Co6Ni3Cu (Amm2, #38), neutral Ni monovacancy (next to 8 Co, 2 Cu and 2 Ni), 30-site supercell, all Δμ = 0 relative to the elemental phases
functional: DFT-PBEsol
formation energy: 1.85 eV

Pb4S3Se (Fmm2), neutral Pb interstitial, 32-atom cell, from the pure elements
functional: PET-OMAD-S (machine-learned potential)
formation energy: 2.44 eV

YRh5SnP2 (P4/mmm, #123), neutral P monovacancy, 36-site supercell, all Δμ = 0 relative to the elemental phases
functional: PET-OMAD-S (machine-learned potential)
formation energy: 3.48 eV

SnGe2STe2 (P3m1, #156), neutral Te-on-S antisite, 24-site supercell, all Δμ = 0 relative to the elemental phases
functional: DFT (LDA)
remark: doubtful: it includes the strain energy of another functional's geometry
formation energy: 0.58 eV

Pd4CuAl3 (P4/mmm, #123), neutral Pd-on-Al antisite (14-fold site), 32-site supercell, all Δμ = 0 relative to the elemental phases
functional: DFT-HSE06
remark: doubtful: it includes the strain energy of another functional's geometry
formation energy: 1.34 eV

MgLa2Ni3Sb4 (P-4m2, #115), neutral Ni monovacancy (5-fold site), 30-site supercell, all Δμ = 0 relative to the elemental phases
functional: DFT-HSE06
remark: doubtful: it includes the strain energy of another functional's geometry
formation energy: 0.56 eV

Mg4Au2Ag3 (P-3m1), neutral Ag vacancy (14-fold site), 36-atom cell, from the pure elements
functional: DFT-r2SCAN
formation energy: 0.53 eV

CoPtNi3Al3 (Pm, #6), neutral Ni monovacancy (site 1 of 3), 24-site supercell, all Δμ = 0 relative to the elemental phases
functional: DFT-PBEsol
formation energy: 1.00 eV

Ge7Si (Pm, #6), neutral Ge self-interstitial, 64-atom supercell, Ge-rich conditions
functional: SOGGA
remark: doubtful: it includes the strain energy of another functional's geometry
formation energy: 2.38 eV

Hf4ZrSe5Te5 (P3m1), neutral Hf vacancy (site 2 of 4), 45-atom cell, from the pure elements
functional: PET-OMAD-S (machine-learned potential)
remark: doubtful: it includes the strain energy of another functional's geometry
formation energy: 4.56 eV

NaBaBO3 (C2/m, #12), neutral Na monovacancy (site 2 of 2), 48-site supercell, all Δμ = 0 relative to the elemental phases
functional: rMS-RPBEl
remark: doubtful: it includes the strain energy of another functional's geometry
formation energy: 3.56 eV

IrCo3Ag3Cu (P-4m2, #115), neutral Co-on-Ag antisite (next to 4 Ag, 4 Co and 4 Ir), 32-site supercell, all Δμ = 0 relative to the elemental phases
functional: DFT-PBEsol
formation energy: -0.36 eV

Li2UMo2O10 (P-1, #2), neutral O monovacancy (site 4 of 5), 30-site supercell, all Δμ = 0 relative to the elemental phases
functional: DFT-PBEsol
remark: doubtful: the cell isn't fully relaxed
formation energy: 4.91 eV

Mo2STe3 (P-6m2, #187), neutral Mo-on-Te antisite (site 3 of 3), 36-site supercell, all Δμ = 0 relative to the elemental phases
functional: vdW-DF2
remark: doubtful: it includes the strain energy of another functional's geometry
formation energy: 2.51 eV

Ca4Bi2O (I4/mmm, #139), neutral Ca monovacancy (14-fold site), 35-site supercell, all Δμ = 0 relative to the elemental phases
functional: rMS-RPBEl
remark: doubtful: it includes the strain energy of another functional's geometry
formation energy: 3.01 eV

MoPd12Sn3 (P4/mmm), neutral Sn vacancy (site 1 of 2), 32-atom cell, from the pure elements
functional: DFT-r2SCAN
formation energy: 2.87 eV

Sc6InAlN8 (P-42m, #111), neutral Sc monovacancy (site 2 of 3), 32-site supercell, all Δμ = 0 relative to the elemental phases
functional: DFT-PBEsol
remark: doubtful: the cell, or its vacuum, may be too small for this result
formation energy: 9.27 eV

Si3Ge2Sn (P1), neutral Ge vacancy (next to 2 Ge and 2 Si), 48-atom cell, from the pure elements
functional: vdW-DF3-opt2
remark: doubtful: it includes the strain energy of another functional's geometry
formation energy: 0.94 eV

Mg2PtPd (Cmmm, #65), neutral Pd-on-Pt antisite, 32-site supercell, all Δμ = 0 relative to the elemental phases
functional: WC
remark: doubtful: it includes the strain energy of another functional's geometry
formation energy: 0.26 eV

Ca4Ir (Pm-3m), neutral Ir vacancy, 40-atom cell, Ca-rich
functional: AM05
remark: doubtful
formation energy: -0.47 eV

Ga8Te3Se5 (Pm, #6), neutral Te self-interstitial, 32-site supercell, all Δμ = 0 relative to the elemental phases
functional: rev-vdW-DF2
remark: doubtful: it includes the strain energy of another functional's geometry
formation energy: 2.02 eV

ScBi3S6 (P2_1/m, #11), neutral Sc monovacancy, 40-site supercell, all Δμ = 0 relative to the elemental phases
functional: MS-B86bl
remark: doubtful: it includes the strain energy of another functional's geometry
formation energy: 7.15 eV

Cu6MoO8 (Pm-3, #200), neutral He at an interstitial site, 30-site supercell, all Δμ = 0 relative to the elemental phases
functional: DFT-PBEsol
remark: doubtful
formation energy: 0.23 eV

Ba3Cu4P4 (P-3m1), neutral P interstitial, 33-atom cell, from the pure elements
functional: PET-OMAD-S (machine-learned potential)
formation energy: -0.09 eV

Pb4SnS4Se (C2/m, #12), neutral Sn-on-Pb antisite (next to 6 S), 30-site supercell, all Δμ = 0 relative to the elemental phases
functional: DFT-r2SCAN
formation energy: 0.54 eV

IrGeP (Pmn21), neutral Ge-on-P antisite, 24-atom cell, from the pure elements
functional: DFT (LDA)
remark: doubtful: it includes the strain energy of another functional's geometry
formation energy: 0.99 eV

MgRuNiGa (F-43m, #216), neutral Ni-on-Ga antisite, 32-site supercell, all Δμ = 0 relative to the elemental phases
functional: DFT-r2SCAN
remark: doubtful
formation energy: 1.94 eV

LiLuS2 (R-3m, #166), neutral S monovacancy, 28-site supercell, all Δμ = 0 relative to the elemental phases
functional: MACE-MPA-0 (machine-learned potential)
formation energy: 4.26 eV

CsVS2O8 (P-3, #147), neutral H at an interstitial site, 36-site supercell, all Δμ = 0 relative to the elemental phases
functional: DFT-HSE06
remark: doubtful: it includes the strain energy of another functional's geometry
formation energy: 1.20 eV

Ta5W (Cmmm, #65), neutral W monovacancy, 24-atom supercell, Ta-rich conditions
functional: PET-MAD-S 1.6 (machine-learned potential)
formation energy: 2.63 eV

HfNi2As2 (P-3m1, #164), neutral As monovacancy, 30-site supercell, all Δμ = 0 relative to the elemental phases
functional: PET-OMat-S (machine-learned potential)
formation energy: 2.68 eV

Mg14YSn (P-6m2), neutral Sn-on-Mg antisite (next to 12 Mg), 32-atom cell, from the pure elements
functional: rMS-RPBEl
remark: doubtful: it includes the strain energy of another functional's geometry
formation energy: -0.42 eV